crystal & system & method & remark & biaxial strain of the α-In2Se3-type In2S3 layer [%] & biaxial strain of the MoSe2 layer [%] \\
\hline
2D heterojunction of monolayer MoSe$_2$ and polar α-In$_2$Se$_3$-structured monolayer In$_2$S$_3$ & 2×2 on √3×√3 cells, rotated by 30°, the polar layer strained to fit & r²SCAN+rVV10 & not checked against measurements & -1.41 & 0.00 \\